First-principles data

Calculations on Rb₂TeBr₄I₂ (C2/m, monoclinic) with BEEF-vdW yield a volume of 43 Å^3/atom.
With GFN1-xTB (tight binding), we obtain for BGaAl₃As₅ (Imm2, orthorhombic) a volume of 20 Å^3/atom.